[PBE+D3(BJ)] tetragonal GeS4Sn (space group I41/a): E_f = -0.42 eV/atom
[SCAN] monoclinic Cd2O8Sn3 (space group C2/m) (remark: doubtful: it includes the strain energy of another functional's geometry): E_f = -1.66 eV/atom
[LDA] CoAuSi4 (space group R-3m) (remark: doubtful: it includes the strain energy of another functional's geometry): E_f = -0.22 eV/atom
[PBEsol] monoclinic HfO8TiV2 (space group Cm): E_f = -2.82 eV/atom
[PBEsol] orthorhombic CrO3Y (remark: not the ground state): E_f = -2.89 eV/atom
[PBEsol] orthorhombic As3Ga2In2N (space group Fmm2): E_f = -0.16 eV/atom
[PBEsol] Pd3Hg (space group P63/mmc) (remark: doubtful: it includes the strain energy of another functional's geometry): E_f = -0.12 eV/atom
[PBE] monoclinic GaInO6Sc2 (space group Cm): E_f = -2.52 eV/atom